First-principles data

a cubic ZnSe (110)/rhombohedral KHoS2 (10-14) stack was studied in r2SCAN+rVV10 with HSE06 band edges (remark: 4f levels left out), where its hole barrier from ZnSe into KHoS2 equals 0.470 eV and its electron barrier from KHoS2 into ZnSe equals -0.368 eV.